Simulation summary

With r²SCAN+DMFT at 600 K with a fixed double counting, we obtain for beta-CoSn3 a percentage of magnetic-ion-derived states at the poorer edge of the DMFT gap E_g, reported as 0 if E_g is zero or set by a wide band of 0.00 %.
Calculations on Cu1 Nd1 O3 (No. 57) with r²SCAN+U (remark: 4f moments left out) yield a magnetization M of 0.0 μB/atom.
With r²SCAN, we obtain for Cs2 Nb1 S5 V1(111) (No. 8) an E_surf of 0.2 J/m2.
With r²SCAN+rVV10, we obtain for Ag1 Bi1 O4 Ru1 (No. 2) a magnetization M of 0.0 μB/atom.
With r²SCAN, we obtain for O8 Sc1 Sr4 Ta1 (No. 65) a cell volume per atom of 15 Å3/atom.
With r²SCAN, we obtain for Cu2 S2 Sr1 (No. 141) a magnetization M of 0.0 μB/atom.
With r²SCAN+rVV10, we obtain for TaO2(NO3) (Cmme) an E_f of -1.5 eV/atom.
With r²SCAN, we obtain for BaSrHf2N4 (P21) a calculated energy band gap of 2.1 eV.
With r²SCAN+rVV10, we obtain for Ca2 Cl2 O1 (No. 166) a cell volume per atom of 21 Å3/atom.
With r²SCAN+U, we obtain for CrNbO4 (I41md) a largest local moment of 2.41 Bohr magnetons, a saturation magnetisation μ_0M_s of 0.00 T and an energy of the lowest non-ferromagnetic order relative to the ferromagnetic state of -0.5 meV per magnetic atom.
Calculations on LuMoO4F (P21/c) with DD-r²SCANH with spin-orbit coupling yield a difference between the lowest direct and fundamental band gaps (E_dir − E_g) in DD-r2SCANH of 0.13 eV.
With r²SCAN, we obtain for B1 Ru2 V1 (No. 2) an E_f of -0.4 eV/atom.
With r²SCAN, we obtain for Mo1 N3 Nb4 (No. 107) a shear modulus of 117.6 GPa and a Young's modulus of 310 GPa.
With r²SCAN+rVV10, we obtain for Ni2 Se3 (No. 148) an E_f of -0.3 eV/atom.
With the Wannier-Mott model (on r²SCAN's masses and permittivity), we obtain for O8 S1 Sc2 Se2 Zr4 (No. 164) (remark: by the Wannier-Mott model) a calculated E_b of the optical-gap exciton of 0.16 eV.
With r²SCAN, we obtain for C1 Fe7 W1 (No. 119) a shear modulus of 88 GPa and a Young's modulus of 229 GPa.